Calculated properties

With rev-vdW-DF2, we obtain for a bilayer of H-MoSTe (Te-Mo-S from the bottom) on H-MoSTe (S-Mo-Te from the bottom) in AbA CbC stacking (site order: bottom to top, uppercase = anion) (remark: not checked against measurements; sensitive to the choice of valence shells) an energy relative to AbA BaB stacking of 51.78 meV per unit cell and an interlayer gap Δz between the interfacial atomic planes of 3.807 Å.